Computed values

Formula; Space group; Case; Functional; Remark; Result
germanium monoselenide; -; atomically thin sheet, in-plane strain: +1.5%, biaxial; LDA; without LO-TO splitting; top zone-centre optical mode 242 cm^-1
MgZn5O6; Cm; +1.6% (001) biaxial strain; GGA-PBE; -; "longest Zn–X distance (X = first-shell neighbor) 2.025 angstrom; relative change in the (001) interplanar spacing -1.547 %"
In2PI; P-6m2; at 1 GPa; TASK; -; theoretical smallest direct gap 0.803 eV
Ni2SeO; P4/mmm; at 5 GPa; GGA-PBEsol; -; volumetric strain -3.099 %
LaMoN3; P4mm; -; optB86b-vdW; doubtful: it includes the strain energy of another functional's geometry; formation energy per atom -1.11 eV atom⁻¹
LaLuH6; R-3m; -; PET-OMat-S (machine-learned potential); -; formation energy per atom -0.56 eV atom⁻¹
Ta2W3C2N3; Pm; -; LDA; -; electronic DOS in a window of about ±0.2 eV centered on the Fermi energy 0.191 states/eV per atom
Sr2TiN2Br2; I4/mmm; -; GGA-PBE; -; theoretical band gap 0.17 eV
cubic Laves phase ZrZn2; -; -; r²SCAN; -; compression modulus 114 GPa
HfZrMo4N6; P3m1; -0.8% (0001) biaxial strain; PET-OMat-S (machine-learned potential); -; volume per atom 10.6 Å3/atom
SiAsCl; Ima2; -; PBE+D3(BJ); -; volume per atom 26.7 Å3/atom
MgRh6P4; P-6m2; -; SCAN; -; electronic DOS in a window of about ±0.4 eV centered on the Fermi energy 0.418 states/eV per atom